Calculated properties

compound  symmetry  system  functional  remark  average lateral strain [%]
Nb8Al2C3N3  P-3m1, trigonal  [0001] axis strained uniaxially by +2.25%  DFT (PBE)  -  -0.570
ordered In0.5Ga0.5Sb  P3m1, trigonal  [1-100] axis strained uniaxially by -1.5%  DFT (PBE)  -  0.377
InGaScAlO6  R3, rhombohedral  [0001] axis strained uniaxially by +3%  DFT (PBE)  -  -0.667
ordered W0.5Mo0.5Se1.5Te0.5  P3m1, trigonal  [1-100] axis strained uniaxially by -1.5%  rev-vdW-DF2  -  0.298
ZrSnS2Se2  P3m1, trigonal  [1-100] axis strained uniaxially by -1%  PBE+D3(BJ)  -  0.230
Mg6ZnS7 (magnesium zinc sulfide)  R-3m, rhombohedral  [0001] axis strained uniaxially by +1%  DFT (PBEsol)  -  -0.219
RbNiCl3  P63/mmc  +2% uniaxial strain along [0001]  r2SCAN meta-GGA  -  -0.299
Ba2ZrTiO6  P4/mmm  +1.5% uniaxial strain along [110]  r2SCAN meta-GGA  -  -0.345
Nb2C  P-3m1  +1.5% uniaxial strain along [11-20]  DFT (PBE)  -  -0.588
tetragonal perovskite PbTiO3  -  [001] axis strained uniaxially by -0.8%  DFT (PBE)  -  0.151
RhCo intermetallic  P-3m1, trigonal  [11-20] axis strained uniaxially by +1%  DFT (PBE)  -  -0.271
NaHF2  R-3m  -1.2% uniaxial strain along [0001]  DFT (PBEsol)  -  0.539
YMo4N5 (yttrium molybdenum nitride)  P4/mmm, tetragonal  [001] axis strained uniaxially by -1.5%  DFT (PBEsol)  -  0.571
NiCuAl2 intermetallic  Imm2, orthorhombic  [001] axis strained uniaxially by +0.5%  DFT (PBEsol)  doubtful  -0.135
NaLaTi2O6 (sodium lanthanum titanium oxide)  P4/mmm, tetragonal  [110] axis strained uniaxially by +0.8%  DFT (PBEsol)  -  -0.209
delta-MoN  P63mc  -3% uniaxial strain along [0001]  DFT (PBEsol)  -  1.045
TaMoS3Se  P-3m1, trigonal  [11-20] axis strained uniaxially by +2.4%  PBE+D3(BJ)  -  -0.494
ordered Cd0.5Zn0.5O  P3m1, trigonal  [0001] axis strained uniaxially by +2%  DFT (PBEsol)  -  -0.820
PtAu intermetallic  P-6m2, hexagonal  [0001] axis strained uniaxially by -0.5%  r2SCAN meta-GGA  -  0.154
α-Li3N  -  [0001] axis strained uniaxially by +0.5%  DFT (PBEsol)  -  -0.021
In2GaAl3N6 (indium gallium aluminum nitride)  P31m, trigonal  [0001] axis strained uniaxially by +1.2%  DFT (PBE)  -  -0.257
ordered Sn0.5Si0.5C  P3m1, trigonal  [1-100] axis strained uniaxially by -1.5%  DFT (PBEsol)  -  0.292
PbLaScO4 (lead lanthanum scandium oxide)  I4mm, tetragonal  [001] axis strained uniaxially by -1.5%  DFT (PBEsol)  -  0.661
ordered In0.25Ga0.25Al0.5Sb  P-4m2, tetragonal  [110] axis strained uniaxially by +1%  DFT (PBE)  -  -0.314